Calculated properties

ThIrPd2 (P4/mmm, tetragonal) was studied in r2SCAN, where its average volume per atom equals 18.1 A^3/atom.
ThRuBi (F-43m, cubic) was studied in PBE, where its average volume per atom equals 26.3 A^3/atom.
Within r2SCAN, ScZr3Ni2 (Fmm2, orthorhombic) is found to have an average volume per atom of 18.3 A^3/atom.
Within PBEsol, Sc3Ti2Sb3 (P63/mcm, hexagonal) is found to have an average volume per atom of 20.3 A^3/atom.
ordered CsBr0.5Cl2.5 (P21/m, monoclinic) was studied in r2SCAN+rVV10, where its average volume per atom equals 33.3 A^3/atom.
Within r2SCAN, CuZn3 (Pmm2, orthorhombic) is found to have an average volume per atom of 13.2 A^3/atom.
Pd5TlAs (P4/mmm, tetragonal) was studied in r2SCAN, where its average volume per atom equals 16.5 A^3/atom.
ScP5 (P21/m, monoclinic) was studied in r2SCAN, where its average volume per atom equals 18.7 A^3/atom.